Q: What does PET-MAD-S 1.6+D3(BJ) (machine-learned potential) give for In<sub>2</sub>SSe (space group Cm)?
A: The volume per atom is 27.8 Å^3/atom.

Task: estimate the LDA result for CdMgO<sub>8</sub>Zn<sub>6</sub> (space group Cm).
Answer: heat of formation -1.82 eV atom⁻¹

Task: estimate the MACE-MPA-0 (machine-learned potential) result for HgTe<sub>4</sub>Zn<sub>3</sub> (space group P-43m).
Answer: θ<sub>D</sub>^el 181.4 K

Task: estimate the PBE result for the (010) facet of FeHfSi (space group Pnma) (thickness t = 3.9 Å) (remark: doubtful).
Answer: work function Φ 3.96 eV